* rhombohedral BTO (space group R3m), substitutional Ir on the Ti site: r2SCAN nearest-neighbour Ir–O distance, charge state -1 2.07 angstrom, displacement of Ir from the lattice site in charge state -1 0.11 angstrom